At the r²SCAN+U level, MoO2Te (space group P-1, no. 2) (remark: without LO-TO splitting) shows a highest zone-center phonon frequency of 522 cm-1.